Within scalar-relativistic r2SCAN, an isolated O⁰–Tl⁰ atom pair (lowest electronic state found, spin-unrestricted) is found to have a net number of unpaired spins (1.1 Å apart) of 1, a net number of unpaired spins (1.2 Å apart) of 1, a net number of unpaired spins (1.3 Å apart) of 1, a net number of unpaired spins (1.4 Å apart) of 1, a net number of unpaired spins (1.5 Å apart) of 1 and a net number of unpaired spins (1.6 Å apart) of 1.
an isolated pair of neutral Ca and V atoms (lowest electronic state found, spin-unrestricted) was studied in scalar-relativistic LDA (remark: unlike r2SCAN's), where its net number of unpaired spins (1.5 Å apart) equals 3.
Within scalar-relativistic r2SCAN, an isolated He⁰–Hf⁰ atom pair (lowest electronic state found, spin-unrestricted) is found to have a net number of unpaired spins (0.35 Å apart) of 4, a net number of unpaired spins (0.4 Å apart) of 4, a net number of unpaired spins (0.45 Å apart) of 2, a net number of unpaired spins (0.5 Å apart) of 2, a net number of unpaired spins (0.6 Å apart) of 2 and a net number of unpaired spins (0.7 Å apart) of 2.
an isolated Co⁰–Tl⁰ atom pair (lowest electronic state found, spin-unrestricted) was studied in scalar-relativistic CCSD(T) (remark: unlike r2SCAN's), where its net number of unpaired spins (0.8 Å apart) equals 0.00.
Within scalar-relativistic LDA, an isolated Ne⁰–Zr⁰ atom pair (lowest electronic state found, spin-unrestricted) (remark: unlike r2SCAN's) is found to have a net number of unpaired spins (2.2 Å apart) of 2.
Within scalar-relativistic MP2, an isolated Mn⁰–Tl⁰ atom pair (lowest electronic state found, spin-unrestricted) (remark: unlike r2SCAN's) is found to have a net number of unpaired spins (1.2 Å apart) of 4, a net number of unpaired spins (1.3 Å apart) of 0.00, a net number of unpaired spins (1.4 Å apart) of 8, a net number of unpaired spins (1.5 Å apart) of 8, a net number of unpaired spins (1.6 Å apart) of 8 and a net number of unpaired spins (1.8 Å apart) of 8.
Within scalar-relativistic r2SCAN, an isolated Kr⁰–Sr⁰ atom pair (lowest electronic state found, spin-unrestricted) is found to have a net number of unpaired spins (3.5 Å apart) of 0.00, a net number of unpaired spins (3.75 Å apart) of 0.00 and a net number of unpaired spins (4 Å apart) of 0.00.
Within scalar-relativistic r2SCAN, an isolated B⁰–Ag⁰ atom pair (lowest electronic state found, spin-unrestricted) is found to have a net number of unpaired spins (0.4 Å apart) of 2, a net number of unpaired spins (0.45 Å apart) of 2, a net number of unpaired spins (0.5 Å apart) of 2, a net number of unpaired spins (0.6 Å apart) of 2, a net number of unpaired spins (0.7 Å apart) of 0.00 and a net number of unpaired spins (0.8 Å apart) of 0.00.
Within scalar-relativistic MP2, an isolated pair of neutral Cl and Se atoms (lowest electronic state found, spin-unrestricted) (remark: unlike r2SCAN's) is found to have a net number of unpaired spins (0.8 Å apart) of 1.
an isolated F⁰–Xe⁰ atom pair (lowest electronic state found, spin-unrestricted) was studied in scalar-relativistic r2SCAN, where its net number of unpaired spins (0.2 Å apart) equals 3, its net number of unpaired spins (0.25 Å apart) equals 3, its net number of unpaired spins (0.3 Å apart) equals 1, its net number of unpaired spins (0.35 Å apart) equals 1, its net number of unpaired spins (0.4 Å apart) equals 1 and its net number of unpaired spins (0.45 Å apart) equals 1.
an isolated Ne⁰–Hf⁰ atom pair (lowest electronic state found, spin-unrestricted) was studied in scalar-relativistic MP2 (remark: unlike r2SCAN's), where its net number of unpaired spins (0.7 Å apart) equals 0.00, its net number of unpaired spins (1 Å apart) equals 2, its net number of unpaired spins (1.1 Å apart) equals 2, its net number of unpaired spins (1.2 Å apart) equals 2, its net number of unpaired spins (1.3 Å apart) equals 2 and its net number of unpaired spins (1.4 Å apart) equals 2.
Within scalar-relativistic PBE0, an isolated H⁰–Ca⁰ atom pair (lowest electronic state found, spin-unrestricted) (remark: unlike r2SCAN's) is found to have a net number of unpaired spins (0.125 Å apart) of 1.
Within scalar-relativistic r2SCAN, an isolated As⁰–Lu⁰ atom pair (lowest electronic state found, spin-unrestricted) is found to have a net number of unpaired spins (1.4 Å apart) of 0.00, a net number of unpaired spins (1.8 Å apart) of 0.00, a net number of unpaired spins (2 Å apart) of 0.00 and a net number of unpaired spins (2.2 Å apart) of 0.00.
Within scalar-relativistic CCSD(T), an isolated Sr⁰–Te⁰ atom pair (lowest electronic state found, spin-unrestricted) (remark: unlike r2SCAN's) is found to have a net number of unpaired spins (0.45 Å apart) of 2 and a net number of unpaired spins (1.4 Å apart) of 0.00.
Within scalar-relativistic r2SCAN, an isolated pair of neutral Be and Mo atoms (lowest electronic state found, spin-unrestricted) is found to have a net number of unpaired spins (0.8 Å apart) of 2, a net number of unpaired spins (0.9 Å apart) of 2, a net number of unpaired spins (1 Å apart) of 2, a net number of unpaired spins (1.1 Å apart) of 2, a net number of unpaired spins (1.3 Å apart) of 2 and a net number of unpaired spins (1.4 Å apart) of 2.
an isolated pair of neutral Ni and La atoms (lowest electronic state found, spin-unrestricted) was studied in scalar-relativistic r2SCAN, where its net number of unpaired spins (1.3 Å apart) equals 1, its net number of unpaired spins (1.4 Å apart) equals 1, its net number of unpaired spins (1.5 Å apart) equals 1, its net number of unpaired spins (1.6 Å apart) equals 1, its net number of unpaired spins (1.8 Å apart) equals 1 and its net number of unpaired spins (2 Å apart) equals 1.